Calculated properties

| Compound | Space group | Functional | E_f [eV atom⁻¹] |
|---|---|---|---|
| CeGeRh | Pnma | DFT (r2SCAN) | -1.0 |